First-principles data

1. Sn2PtSe6 (P-31m): LDA C13 22.50 GPa, C33 26.80 GPa, C44 9.23 GPa, ν_H 0.276
2. Fe2GeSi (No. 123): PBEsol C13 137.7 GPa, C33 426.8 GPa, C44 62.37 GPa, ν_H 0.332, longitudinal acoustic velocity (polycrystalline average) 6.597 km s⁻¹, S-wave velocity of the polycrystalline material 3.309 km s⁻¹